formula & case & method & remark & size of the quadrupole coupling C_Q of ⁷¹Ga (mean over 18 sites where that is Ga) [MHz] & size of the quadrupole coupling C_Q of ⁷¹Ga (lowest of 18 sites where that is Ga) [MHz] & size of the quadrupole coupling C_Q of ⁷¹Ga (highest of 18 sites where that is Ga) [MHz] & scatter (1σ) of the size of the quadrupole coupling C_Q of ⁷¹Ga (over 18 sites where that is Ga) [MHz] & size of the quadrupole coupling C_Q of ⁷¹Ga (mean over the 14 sites where it's bonded to 3 O and 1 H) [MHz] \\
\hline
amorphous indium gallium zinc oxide with an atomic ratio of In:Ga:Zn = 1:3:2 & nearest metal to an H on metal at an O vacancy holding one H (charge +1) & HSE06 on r2SCAN geometries & such values missed their lab check; a learned potential made the glass; some sites include a lasting rearrangement of the glass & 18.3 & 8.6 & 27.9 & 5.2 & 18.0 \\